BaLaAu4 (I-4m2) / r2SCAN+SOC / density of states within about 0.2 eV of the Fermi level 0.545 states/eV per atom
Zr₅Te₆ (#164), Mo at the Zr position (MoZr) (site 2 of 4), 1 in 15 / r²SCAN / density of states within about 0.4 eV of the Fermi level 0.598 states/eV per atom